First-principles data

With Stillinger-Weber (force field), we obtain for Hg2SeTe (R3m) (remark: without LO-TO splitting) a top zone-centre optical mode of 208 cm⁻¹.